Computed values

CHGNet 0.3.0 (machine-learned potential) predicts that ordered Ga$_{0.5}$Al$_{0.5}$N (space group Cm, no. 8) (-2.4% (100) biaxial strain) has an E$_{strain}$ of 14.25 meV atom⁻¹ and an average in-plane stress (tensile positive) of -8.566 GPa.

DFT-PBEsol predicts that Cd2PI (space group P3m1) (+3% uniaxial strain along [11-20], other dimensions held) has an E$_{strain}$ of 5.021 meV atom⁻¹ and a tension-positive uniaxial stress of 1.889 GPa.

DFT-PBE predicts that NaCu7O4 (space group C2/m) (+1.5% shear strain between [010] and [001]) has an E$_{strain}$ of 0.044 meV atom⁻¹ and a σ$_{shear}$ of 0.047 GPa.

PET-MAD-S 1.6 (machine-learned potential) gives NbMoN2 (space group P-3m1) (-2% biaxial strain in the (0001) plane) an E$_{strain}$ of 13.97 meV atom⁻¹ and an average in-plane stress (tensile positive) of -11.29 GPa.

DFT (r2SCAN) predicts that LuF$_3$ (space group P$\bar{3}$m1, no. 164) (-3.6% [0001] uniaxial strain, lateral dimensions fixed) has an E$_{strain}$ of 20.60 meV atom⁻¹ and a tension-positive uniaxial stress of -14.04 GPa.

non-SCC DFTB (tight binding) gives rock-salt SiC (space group Fm-3m) (+1% biaxial strain in the (001) plane) an E$_{strain}$ of 10.22 meV atom⁻¹ and an average in-plane stress (tensile positive) of 13.97 GPa.

revPBE predicts that RbAuC2N2 (space group R-3) (+1.6% biaxial strain in the (0001) plane) has an E$_{strain}$ of 0.409 meV atom⁻¹ and an average in-plane stress (tensile positive) of 0.132 GPa.

PBE+D3 gives CuAu-ordered Al$_{0.5}$Ga$_{0.5}$As (space group P$\bar{4}$m2, no. 115) (-3% (110) biaxial strain) an E$_{strain}$ of 14.78 meV atom⁻¹ and an average in-plane stress (tensile positive) of -3.664 GPa.

PET-OMAD-S+D3(BJ) (machine-learned potential) predicts that HfGeTe$_4$ (space group Cmc2$_1$, no. 36) (+1.5% biaxial strain in (010), no Poisson relaxation) has an E$_{strain}$ of 4.112 meV atom⁻¹ and an average in-plane stress (tensile positive) of 1.607 GPa.

PET-MAD-S 1.6 (machine-learned potential) predicts that W$_8$SiCN$_6$ (space group Fmm2, no. 42) (-3% [100] uniaxial strain, lateral dimensions fixed) has an E$_{strain}$ of 18.99 meV atom⁻¹ and a tension-positive uniaxial stress of -19.64 GPa.

PET-OMat-S (machine-learned potential) predicts that GeSi2N4 (space group Pm) (+1.2% biaxial strain in the (001) plane) has an E$_{strain}$ of 3.943 meV atom⁻¹ and an average in-plane stress (tensile positive) of 4.606 GPa.

rigid-ion Morse (force field) predicts that BaSrTi2O6 (space group Cm) (+4.5% biaxial strain in the (001) plane, other dimensions held) (remark: doubtful) has an E$_{strain}$ of 49.85 meV atom⁻¹ and an average in-plane stress (tensile positive) of 12.60 GPa.

DFT-PBEsol gives HgZnTe2 (space group P3m1) (+1.5% biaxial strain in the (0001) plane) an E$_{strain}$ of 3.282 meV atom⁻¹ and an average in-plane stress (tensile positive) of 1.173 GPa.

MACE-MPA-0 (machine-learned potential) predicts that PtPd$_2$NiSi$_4$ (space group Pm, no. 6) (-0.75% (001) biaxial strain) has an E$_{strain}$ of 1.136 meV atom⁻¹ and an average in-plane stress (tensile positive) of -1.706 GPa.

rigid-ion Morse (force field) predicts that TiSi$_2$O$_6$ (space group C222, no. 21) (-2.4% axial strain in the [010] direction) has an E$_{strain}$ of 2.468 meV atom⁻¹ and a tension-positive uniaxial stress of -2.058 GPa.

SevenNet-l3i5 (machine-learned potential) predicts that a sheet of BiVBr6 (+2% uniaxial strain along a shortest lattice vector) has an E$_{strain}$ of 0.659 meV atom⁻¹ and a σ$_{2D}$ (uniaxial, tensile positive) of 0.199 N/m.